Computed values

## La2 Pd9 Ti1 (P4/mmm)
r²SCAN results
bulk resistivity times mean free path along the axis where the product is largest: 26.8 ×10⁻¹⁶ Ω m²

## As4 Ca3 Pd2 (C2/m)
r²SCAN results
bulk resistivity times mean free path along the axis where the product is largest: 71.0 ×10⁻¹⁶ Ω m²